one-shot HSE06 on r²SCAN+rVV10 orbitals and geometries gives an unsupported 8-cation-layer (101) slab cleaved from ferroelectric o-HfO2 (Pca21) (polar axis c, with 1 × (3 O replaced by 2 N) on each face per 36 Å² cell, faces named by its polarization as cut) (remark: not checked against measurements) a relative energy of the parent bulk polymorph, referenced to bulk monoclinic P21/c of 71.9 meV per cation.
HISS + transition-state theory with r²SCAN prefactors gives H interstitial in amorphous In-Zn-O (In:Zn = 1:2) (number of atoms: 156, sample index: 7) (remark: a learned potential made the glass; the activation energy is too high, to judge by measurements; a lower path may be missing) an Ea(D) of the defect (q = +1, 100–400 °C) of 1.35 eV and a log10 of the frequency factor D0 for diffusion in cm²/s, charge +1, 100–400 °C of -0.5.
unimolecular rate theory on PBE0-D3(BJ) gives gaseous AlH2(iPr-amd) (10 Pa in 100 Pa of N2, iPr-amd: N,N'-diisopropylacetamidinate) (remark: the same calculation in ωB97M-V missed its lab check on main-group rates) a common logarithm of the upper bound to the total one-step unimolecular thermal decomposition rate in s⁻¹ at 100 °C of -17.2, a common logarithm of the upper bound to the total one-step unimolecular thermal decomposition rate in s⁻¹ at 200 °C of -11.0, a common logarithm of the upper bound to the total one-step unimolecular thermal decomposition rate in s⁻¹ at 300 °C of -6.9, a common logarithm of the upper bound to the total one-step unimolecular thermal decomposition rate in s⁻¹ at 400 °C of -3.8 and a T at which k_uni,max = 0.01 s⁻¹ (upper bound, all one-step unimolecular decomposition channels) of 465 °C.
r²SCAN+rVV10 gives the reaction Sc (adatom) + Al (top layer) → Sc (top layer) + Al (adatom) (incorporation of an adatom) on AlN(11-20) surface without adsorbates (1.07 nm² simulation cell) (remark: not checked against measurements; includes a rearrangement of the surface) a ΔE of incorporation (negative = energetically favorable) of -1.31 eV.